We ran DFT (r2SCAN) on Zn solute atom at the [001] symmetric tilt Σ5 (210) grain boundary in face-centred cubic Cu (on a Cu site at a distance of 1.1 Å from the grain boundary plane, 1 solute atom per 0.86 nm² of boundary) (remark: this method missed its lab check) and found that its segregation energy from a substitutional site in bulk Cu (negative if bound) is -0.09 eV.